Calculated properties

HfOI2 [No. 160] | HSE06+D3 | calculated smallest direct gap 1.905 eV | median energy of the optical transitions 6.454 eV
C10H11NTe [No. 2], at 2 GPa | DD-RSH-CAM | calculated smallest direct gap 4.719 eV
Al5YB2N8 [No. 156] | rSCAN | calculated smallest direct gap 2.408 eV
CS2 [No. 136], at 2 GPa | HSE06 | calculated smallest direct gap 3.334 eV
KC2N2I [C2/m], +2% uniaxial strain along [010] | DD-RSH-CAM | calculated smallest direct gap 8.167 eV
InZnSbTe [No. 160], on the lattice of ZnInAsTe | HSE06 | calculated smallest direct gap 1.351 eV
CH3N3O2Se [No. 2], at 6 GPa | HSE06+D3(BJ) | calculated smallest direct gap 4.987 eV
Ga2AlPTe3 [Cm] | M06-2X (remark: doubtful) | calculated smallest direct gap 3.035 eV